Calculated properties

## Si(100)-(2×1):Cl with one Cl per dimer Si atom, one impact of a neutral 25 eV Ne atom, incident at 0° to the surface normal, trajectory 1.91 Å and 0.14 Å from two Si atoms at 1.2 Å and 2.5 Å below the top respectively, 0 K slab, depth zero at the host's highest atom and increasing inward
r2SCAN molecular dynamics results
remark: one trajectory, not a mean
kinetic energy of the projectile (at 351.2 fs): 0.20 eV